Computed values

When a free-standing 2D crystal of ordered SnS1.5Te0.5 [C2/m] (2L) is calculated with rVV10, the electron affinity χ is 5.57 eV.
We ran LDA on a Te_As center (site 1 of 3) in In2Ga4As5Sb [C2] (1-in-10 replacement) (remark: doubtful: it includes the strain energy of another functional's geometry) and found that its substitution energy E_sub is 0.44 eV.
We ran PBEsol on a Fe_Mg center in MgLa2InN [P4/mmm] (1-in-6 replacement) and found that its substitution energy E_sub is 1.14 eV.
When CsTiSeS2 [P-1] is calculated with SCAN+rVV10, the theoretical band gap is 1.09 eV.